We ran r2SCAN+rVV10 on Rb2SnBr2Cl2 [I4/mmm] and found that its net moment is 0.00 μB per atom.